DFT results

InAlN₂ [Pna2₁, no. 33], neutral nitrogen vacancy defect, 4a site (0.06, 0.6, 0.35), N-rich conditions | r2SCAN | formation energy 3.05 eV
anatase (titanium dioxide), vacancy-nitrogen pair (Vac_O–N_O) | HSE06 (remark: N_O–v_O(+7) may not be converged; a level of N_O–v_O may be missing) | net spin moment (charge +7) 0 μB
B1 calcium selenide, selenium self-interstitial | r2SCAN+rVV10 with HSE06 band edges | unpaired electrons (charge +1) 1 | unpaired electrons (charge 0) 0.00
Hf₀.₁₁₉Sn₀.₈₈₁O₂ [P4₂/mnm, no. 136], randomly substituted solid solution | HSE06 | theoretical band gap 3.20 eV
langasite-type La₃Ga₅SnO₁₄, silicon-on-gallium substitution, 2d site at (1/3, 2/3, 0.47) | r2SCAN with HSE06 band edges (remark: By its imaginary polar vibration the perfect crystal would distort at 0 K, and these numbers are for the undistorted form) | transition level above valence band (+1/0) 5.17 eV | transition level below conduction band (+1/0) 0.00 eV
AgGaS2 [Pna21], Ag on Ga's site | DD-RSH-CAM (remark: further charges may be stable) | transition level above valence band (0/-1) 0.88 eV | transition level below conduction band (0/-1) 2.07 eV | transition level above valence band (-1/-2) 1.53 eV | transition level below conduction band (-1/-2) 1.41 eV
CaBi₂O₄ [C2/m, no. 12], tin-on-bismuth substitution, at the allowed chemical potentials that minimize its formation energy | r2SCAN with HSE06 band edges | formation energy with Fermi level at valence band top (charge +1) -0.12 eV | formation energy with Fermi level at valence band top (charge -1) 3.87 eV
lithium aluminum nitride [Ia3̄, no. 206], hydrogen at an interstitial site, at the allowed chemical potentials that minimize its formation energy | r2SCAN with HSE06 band edges (remark: further charges may be stable) | formation energy with Fermi level at valence band top (charge +1) -0.63 eV | formation energy with Fermi level at valence band top (charge -1) 5.07 eV
AgMg2InSe4 [Cm], (110) surface, ending in Ag over Se, from the bulk band edges | r2SCAN+rVV10 | electron affinity 4.70 eV
VFe [Pm-3m], (110) surface, ending in VFe over VFe | r2SCAN | surface energy 2.41 J/m2
inverse spinel nickel gallate(110) slab [P4₁22, no. 91], outermost layer half a plane of Ga, subsurface NiGaO₄, Ga, NiGaO₄, Ga, NiGaO₄ and Ga, from the bulk band edges | HSE06 | electron affinity 3.19 eV
zinc-blende gallium arsenide [F4̄3m, no. 216], hydrogen-magnesium pair (Hᵢ–Mg_Ga) | HSE06 (remark: shallow levels aren't counted) | highest stable charge 0 e | lowest stable charge -2 e